{"compound": "Al1 Sc1", "space_group": "Pm-3m", "system": "vacancy-mediated Mo diffusion, starting from Mo on Sc's site and a vacancy of Sc, whose lowest pair has Mo moved to Al's site, rich limits set by the pure elements or spontaneous vacancies, ignoring other compounds", "method": "PBEsol on r2SCAN geometries", "remark": "the same calculation in r2SCAN missed its lab check; the whole cell distorts, so it may depend on the cell's size; diffusion in real samples may be far faster", "activation energy of diffusion with equilibrium vacancies, Sc-rich [eV]": 2.64, "activation energy of diffusion with equilibrium vacancies, Al-rich [eV]": 1.70}